Formula; Symmetry; System; Theory; Remark; Result
Mn2Zn5; -; film, in (001) orientation,, thickness ≈ 10 Å, indexed as {11-23} in the underlying hexagonal cell; DFT-r2SCAN; not the ground state; "N(E) within ~0.2 eV of E_F 0.453 states/eV per atom; spin polarization near the Fermi level -35.45 %; maximum spin magnetic moment on a single atom 4.287 Bohr magnetons"
Sn3Y; -; film, in (111) orientation,, slab thickness of about 11 Å; DFT-r2SCAN; doubtful; N(E) within ~0.2 eV of E_F 0.603 states/eV per atom
GaRu3Ti2; P-3m1, trigonal; (10-10) surface plane, 11.1 Å thick; MS-B86bl; -; N(E) within ~0.2 eV of E_F 0.450 states/eV per atom
AuV2; C2/m, monoclinic; (001) surface plane, 11.8 Å thick; DFT-r2SCAN; -; N(E) within ~0.2 eV of E_F 1.042 states/eV per atom
Co3Nb2Sn; P63/mmc, hexagonal; (10-10) surface plane, 8.6 Å thick; DFT-PBEsol; -; N(E) within ~0.2 eV of E_F 1.303 states/eV per atom
CoNbGe2; P4/nmm; (101) surface, 13.5 Å film; DFT-r2SCAN; -; N(E) within ~0.2 eV of E_F 0.548 states/eV per atom
Ca3Mg4Sc; P4/mmm, tetragonal; -; DFT-PBEsol; -; N(E) within ~0.2 eV of E_F 0.954 states/eV per atom
CoFePt; I4mm, tetragonal; -; PBEsol+SOC; -; "N(E) within ~0.2 eV of E_F 1.147 states/eV per atom; maximum spin magnetic moment on a single atom 2.705 Bohr magnetons; maximum absolute site-resolved orbital moment m_orb 0.064 Bohr magnetons"
CaMnRuSi2; I-4m2, tetragonal; (100) surface plane, 7.9 Å thick; DFT-r2SCAN; -; "N(E) within ~0.2 eV of E_F 0.504 states/eV per atom; spin polarization near the Fermi level -32.83 %; maximum spin magnetic moment on a single atom 3.713 Bohr magnetons"
Sc2WBiO8; Cmmm; (010) surface, 3.4 Å film; DFT-r2SCAN; -; N(E) within ~0.2 eV of E_F 0.079 states/eV per atom
Al3V5; I-4m2, tetragonal; (100) surface plane, 5.5 Å thick; DFT-HSE06; -; N(E) within ~0.2 eV of E_F 0.678 states/eV per atom
Al2Au3; Pnma, orthorhombic; (100) surface plane, 6.0 Å thick; DFT-r2SCAN; -; N(E) within ~0.2 eV of E_F 0.359 states/eV per atom
CuTa5; C2/m, monoclinic; -; r2SCAN+SOC; -; N(E) within ~0.2 eV of E_F 0.816 states/eV per atom
LaPdP; P63/mmc; -; r2SCAN+SOC; -; N(E) within ~0.2 eV of E_F 0.240 states/eV per atom
LaPdSn; Pnma, orthorhombic; (001) surface plane, 4.0 Å thick; r2SCAN+SOC; -; N(E) within ~0.2 eV of E_F 0.740 states/eV per atom
CrIr2; -; film, in (001) orientation,, t_film ≈ 8 Å, surface ∥ parent {0001}_hex; DFT-r2SCAN; -; N(E) within ~0.2 eV of E_F 1.087 states/eV per atom
MoNb8; I4/mmm, tetragonal; (100) surface plane, 9.8 Å thick; DFT-r2SCAN; -; N(E) within ~0.2 eV of E_F 1.074 states/eV per atom
CaPd4Bi2; P42/mnm; (100) surface, 12.0 Å film; DFT-r2SCAN; -; N(E) within ~0.2 eV of E_F 0.591 states/eV per atom
Cu3Si; Pm-3m; (111) surface, 8.3 Å film; DFT-HSE06; -; N(E) within ~0.2 eV of E_F 0.268 states/eV per atom
CuLaRhY; F-43m, cubic; (110) surface plane, 12.3 Å thick; r2SCAN+SOC; -; N(E) within ~0.2 eV of E_F 0.751 states/eV per atom
IrRhW2; P4/mmm, tetragonal; (110) surface plane, 5.8 Å thick; r2SCAN+SOC; -; N(E) within ~0.2 eV of E_F 0.844 states/eV per atom
BaIrRhSn2; I-4m2, tetragonal; (100) surface plane, 6.7 Å thick; DFT-r2SCAN; doubtful; N(E) within ~0.2 eV of E_F 0.486 states/eV per atom
AgHfZr; P4/mmm, tetragonal; -; DFT-r2SCAN; -; N(E) within ~0.2 eV of E_F 0.439 states/eV per atom
epsilon-Ag3Sn; -; (100) surface plane, 9.6 Å thick; DFT-r2SCAN; -; N(E) within ~0.2 eV of E_F 0.267 states/eV per atom
Zr2WGe2; P4/mbm; (100) surface, 10.2 Å film; DFT-PBEsol; -; N(E) within ~0.2 eV of E_F 0.772 states/eV per atom
IrPd8; I4/mmm, tetragonal; (001) surface plane, 3.9 Å thick; vdW-DF2; -; N(E) within ~0.2 eV of E_F 1.694 states/eV per atom
Cu2HgSe2SiTe2; Fmm2, orthorhombic; (110) surface plane, 11.8 Å thick; DFT-r2SCAN; -; N(E) within ~0.2 eV of E_F 0.605 states/eV per atom
Ge6Hf2Ta; C222, orthorhombic; (001) surface plane, 20.7 Å thick; DFT-HSE06; -; N(E) within ~0.2 eV of E_F 0.304 states/eV per atom
Al6Co5Fe; Cmmm, orthorhombic; (010) surface plane, 18.0 Å thick; DFT-PBEsol; -; N(E) within ~0.2 eV of E_F 0.612 states/eV per atom
SnY4Zn3; R-3m, rhombohedral; (10-10) surface plane, 5.8 Å thick; DFT-r2SCAN; -; N(E) within ~0.2 eV of E_F 0.909 states/eV per atom
Pd4PtTa2; C2/m, monoclinic; (100) surface plane, 8.9 Å thick; DFT-r2SCAN; -; N(E) within ~0.2 eV of E_F 0.622 states/eV per atom
OSc2; I41/amd, tetragonal; -; DFT-PBEsol; -; N(E) within ~0.2 eV of E_F 0.757 states/eV per atom